Computed values

[PET-OMAD-S (machine-learned potential)] Ti5WRu4 (P4/mmm) (remark: without LO-TO splitting): highest zone-center phonon frequency = 371 cm⁻¹
[r²SCAN+SOC] Hf4Mn (I4/m), Zr replacing Hf (Zr_Hf), 1 out of 20: density of states within about 0.4 eV of the Fermi level = 0.910 states/eV per atom
[rev-vdW-DF2] Ti2WGe2 (P4/mbm), neutral N interstitial (N_i), 30-atom supercell, referenced to the pure elements (remark: doubtful: it includes the strain energy of another functional's geometry): formation energy = -1.3 eV
[HSE06] (100) BaAg2BSe4 surface (I-42m), 6.8 Å thick layer (remark: doubtful: it includes the strain energy of another functional's geometry): surface energy = 0.4 J/m²
[HISS] (110) Pt8Ga surface (I4/mmm), 11.7 Å thick layer (remark: doubtful: it includes the strain energy of another functional's geometry): surface energy = 2.0 J/m²
[r2SCAN] ordered Ta0.5Nb0.5VNi6 (Fmm2): formation energy = -0.3 eV per atom
[HSE06] MnPd14Ga (P4/mmm): density of states within about 0.4 eV of the Fermi level = 0.502 states/eV per atom, spin polarisation near the Fermi level = -44.11 %, largest spin moment on one atom = 4.441 μB
[HSE12s] FeRh2In (Fm-3m), (110) surface, 6.5 Å film: calculated band gap = 0.0 eV
[PBEsol] (010) cotunnite hafnium oxide surface (Pnma), 9.9 Å thick layer: ionization potential = 7.3 eV
[rMS-RPBEl] Ca2AgGa3Al4 (C222), Si replacing Ga (Si_Ga) (4-fold site), 1 out of 9: density of states within about 0.4 eV of the Fermi level = 0.259 states/eV per atom
[PBEsol] La4Pt3Au (Pmm2), neutral antisite Au on the Pt sublattice (Au_Pt) (site 3 of 3), 32-atom supercell, referenced to the pure elements: formation energy = 0.5 eV
[HSE06] TiV2WSi2 (Pm): density of states within about 0.4 eV of the Fermi level = 0.462 states/eV per atom